Calculated properties

- (0001) surface of β-Si3N4 bearing 6.0 NH2 and 6.0 NH per square nanometer, band of the rock of CH3 bonded to N (the 4th highest in wavenumber of 4 such; one mode per cell) at the reacting site after the step N-H* + SiMe2(NMe2)2 → N-SiMe2(NMe2)* + HNMe2, cell area 1.5 nm²: r2SCAN+rVV10 (remark: such values missed their lab check in r2SCAN+rVV10; the product may have lower forms) harmonic wavenumber 1078 cm-1, harmonic wavenumber with D in place of H 835 cm-1